Computed values

Q: What does r2SCAN give for a substitutional tin impurity at the copper site in copper dialuminide (CuAl2) (I4/mcm, no. 140)?
A: The μ(Sn) is 0.0 μB, the Ω_rel is 20.0 Å3, the d_min(Sn-Cu) is 2.47 Å and the d_min(Sn-Al) is 2.79 Å.

Q: What does r2SCAN give for tin diffusing by the vacancy mechanism in pentatitanium trisilicide (Ti5Si3) (P63/mcm, no. 193) (substituting for Ti, as a complex with a vacant Ti site)?
A: The magnetic moment of Sn in the lowest-energy state is 0.0 μB, the ΔV_rel (ground state) is -1.2 Å3, the d_min(Sn-Si) in the lowest-energy configuration is 2.67 Å and the d_min(Sn-Ti) in the lowest-energy configuration is 3.05 Å.